{"compound": "Cd2HgZn3Se6", "space_group": "P3m1", "method": "hybrid DFT (HSE06)", "mean atomic volume [Å³ per atom]": 26}